HSE06+D3 run on TlIn3(OH)8F4 [P-1, triclinic] finished: computed energy gap = 3.65 eV
RPBE run on (110)-oriented CsCl-type MgAu surface finished: Cl adsorption energy (RPBE) = -1.32 eV
HSE06 run on WAs2Te2 [P3m1, trigonal] finished: computed smallest direct band-gap energy E_g,dir = 1.38 eV, computed electronic band gap E_g with SOC included = 0.90 eV
r²SCAN run on MgPt2Zn [I4/mmm] finished: modulus of rigidity (G) = 68 GPa, Young's modulus = 180 GPa